Computed values

GaNb4B (P4/mcc); DFT (r2SCAN); ΔE(H*) − ΔE(OH*) computed with r2SCAN: 1.04 eV
CoTaSi (Pnma); DFT (r2SCAN) (remark: +0.82 eV on another face); ΔE(H*) − ΔE(OH*) computed with r2SCAN: 0.26 eV